Calculated properties

At the DD-PBE0 on HSE06 geometries level, Cu on Ge's site in rutile GeO2 [P42/mnm] (charge 0, spin 3/2, about Cs symmetry, nucleus: Ge with 6 O at 1.82 to 1.97 Å, 2.95 Å from the atom with the most spin) (remark: the isotropic part lacks core polarization) shows a ⁷³Ge Fermi contact hyperfine interaction of 4.22 MHz and a uniaxial part (A∥ − A_iso)/2 of the Ge-73 hyperfine tensor of -0.11 MHz.